compound & case & functional & remark & charge state of lowest formation energy for EF from Ev to Ec of 4H-SiC [e] \\
\hline
interstitial C near the interface of SiO2 on the polar faces of 4H-SiC & 1.0 Å into the amorphous SiO2 from interface 1, the Si face, (0001), of 4H-SiC against SiO2, bonded to 1 H + 1 O + 1 Si at charge +2, bonded to 1 O + 3 Si at charge -2 & r²SCAN & one site in one model; shallow levels aren't counted; the defect moves or rebonds away from this site & 0.00 \\